an O vacancy with added H near the interface of amorphous HfO2 on amorphous InGaZnO4, 6.3 Å into the amorphous InGaZnO4 from interface 1 / HSE06 (remark: one site in one model; a nearby site is lower; a lower state of another sort isn't counted; a lower structure may be missing; the passivant doesn't stay bonded at the defect; includes a wider rearrangement of the stack; its depth differs with its charge; not checked against measurements) / binding energy (positive if bound) relative to interstitial H 5.8 Å into the amorphous InGaZnO4 (Fermi level at the VBM of amorphous InGaZnO4) -0.29 eV / binding energy (positive if bound) relative to interstitial H 5.8 Å into the amorphous InGaZnO4 (Fermi level at mid-gap of amorphous InGaZnO4) -0.29 eV